Computed values

- AuCuCoSn [Pmmm]: SevenNet-0 (machine-learned potential) Debye temperature from elastic constants 164.4 K
- Ag2CuNi [Cmmm], (1+1) SL: EAM (force field) Debye temperature from elastic constants 241.8 K
- CoPdGe2 [Pmc21], (1+1) SL: PET-OMat-S (machine-learned potential) Debye temperature from elastic constants 338.8 K
- Zr2PdAuGa2 [P-6m2], (1+1) SL: r²SCAN Debye temperature from elastic constants 309.9 K
- ZrTaC2 [P-3m1], (3+3) SL: r²SCAN Debye temperature from elastic constants 644.7 K
- YLuNb2O8 [C2], (1+1) SL: MACE-MPA-0+D3(BJ) (machine-learned potential) Debye temperature from elastic constants 463.3 K
- Sr3Ca3SeTeS4 [P1], (1+1) SL: PET-OMat-S (machine-learned potential) Debye temperature from elastic constants 318.4 K
- CsScCdS3 [Cmcm]: PET-OMat-S (machine-learned potential) Debye temperature from elastic constants 220.9 K
- Pt2SnGeO2 [Pc], (1+1) SL: MACE-MPA-0 (machine-learned potential) Debye temperature from elastic constants 259.9 K
- Sc2Ti2GaGe [P4mm], (1+1) SL: PET-OMat-S (machine-learned potential) Debye temperature from elastic constants 379.2 K
- TiRhCu2Ni2 [Imm2], (1+1) SL: PET-OMat-S (machine-learned potential) Debye temperature from elastic constants 430.6 K
- CsZnP [P63/mmc]: GGA-PBEsol Debye temperature from elastic constants 259.5 K
- BaCaAg [Cmcm]: MACE-MPA-0 (machine-learned potential) Debye temperature from elastic constants 151.8 K
- Ca2LaScCu2Se6 [Pm], (1+1) SL: PET-OMat-S (machine-learned potential) Debye temperature from elastic constants 236.7 K
- VPdIr2Pt2 [C2/m], (1+1) SL: MACE-MPA-0 (machine-learned potential) Debye temperature from elastic constants 346.6 K
- Fe2Co2Al3Si [P4mm], (2+2) SL: MACE-MPA-0 (machine-learned potential) Debye temperature from elastic constants 635.9 K
- TiCrMo2C2N2 [P3m1], (1+1) SL: PET-OMat-S (machine-learned potential) Debye temperature from elastic constants 808.5 K
- ZrTiAl6 [I4mm], 1 + 1 superlattice: PET-OMat-S (machine-learned potential) Debye temperature from elastic constants 575.6 K
- CoNi3Se2S2 [Cmm2], (1+1) SL: GGA-PBEsol Debye temperature from elastic constants 273.1 K
- PdAu2Se [Cmcm]: PET-OMAD-S (machine-learned potential) Debye temperature from elastic constants 123.6 K
- TaTiSi4 [P2/c], 2 + 2 superlattice: GGA-PBEsol Debye temperature from elastic constants 597.0 K
- Ti2MgZnGa2 [P-6m2], (1+1) SL: PET-MAD-S 1.6 (machine-learned potential) Debye temperature from elastic constants 428.6 K
- OsN2 [Pnnm]: GGA-PBEsol Debye temperature from elastic constants 672.5 K
- Sr2AlInSn3 [Cm], (1+1) SL: SevenNet-l3i5 (machine-learned potential) Debye temperature from elastic constants 140.7 K
- Ir2PtNi [I-4m2]: GGA-PBEsol Debye temperature from elastic constants 392.3 K
- Mg2Cd2Hg2S4TeSe [Cm], (1+1) SL: PET-OMat-S (machine-learned potential) Debye temperature from elastic constants 192.2 K
- FeCo2Ni2Pt [Amm2], 1 + 1 superlattice: PET-OMat-S (machine-learned potential) Debye temperature from elastic constants 405.6 K
- Lu6Al2CO [P4/mmm], (1+1) SL: GGA-PBEsol Debye temperature from elastic constants 334.3 K
- HfMn2Co2Zn [Imm2], (1+1) SL: SevenNet-l3i5 (machine-learned potential) (remark: not the ground state) Debye temperature from elastic constants 286.8 K
- Ni2TeS6 [P-31m]: GGA-PBEsol Debye temperature from elastic constants 314.1 K
- TiNbPt2Si2 [Pmc21], (1+1) SL: PET-OMat-S (machine-learned potential) Debye temperature from elastic constants 384.4 K
- Hf3Zr3Ge2N [P31m], 1 + 1 superlattice: PET-MAD-S 1.6 (machine-learned potential) Debye temperature from elastic constants 285.4 K